First-principles data

hexagonal Al3PtTa2 (P6_3/mmc), (10-10) facet, 8.9-Å-thick slab; SOGGA; near-Fermi-level density of states (DOS, window half-width ≈ 0.2 eV) 0.669 states/eV per atom
monoclinic TaTi2ZrN4 (P2/m), substitutional Sn on the Zr site (SnZr), 1/4 substitution; LDA (remark: doubtful: it includes the strain energy of another functional's geometry); substitution energy E_sub 6.9 eV
monoclinic IrRb4O4 (C2/m); HSE03 (remark: doubtful); reciprocal of the direction-averaged inverse hole effective mass 7.482 mₑ
delafossite CuAlO2 (R-3m), Se substituting for Al, 1 in 7; HSE06 (remark: doubtful: it includes the strain energy of another functional's geometry); substitution energy E_sub 10.5 eV
monoclinic Nb2Mg2O7 (C2/m); SevenNet-0 (machine-learned potential); minimum optical phonon frequency ω_min at the Γ point (imaginary modes negative) -26.27 1/cm
trigonal Y2Mg4Ca3 (P-3m1), (10-10) facet, 9.5-Å-thick slab; r²SCAN; near-Fermi-level density of states (DOS, window half-width ≈ 0.2 eV) 1.075 states/eV per atom
chalcopyrite cadmium germanium phosphide (I-42d), substitutional Si on the P site (SiP), x_Si = 25%; SCAN+rVV10; computed maximum gap around the Fermi energy 0.514 eV; computed E_LUMO − E_HOMO 0.000 eV [experiment: undoped CdGeP2 (I-42d): band gap = 1.8 eV (0 K)]
monoclinic MoVTi3C5 (Cm); rMS-RPBEl; atomic volume 10 Å3/atom